Within r²SCAN, Cu₃Ga intermetallic (P6₃/mmc) is found to have a mean linear thermal expansion coefficient at 300 K within the full quasi-harmonic approximation (r2SCAN) of 18.9 ppm/°C, a percentage of the positive CTE contribution offset by negative-Grüneisen modes at 300 K (r2SCAN) of 0.00 % and a Young's modulus times the square of the r2SCAN mean linear thermal expansion coefficient at 300 K of 39.1 J/(m³ K²).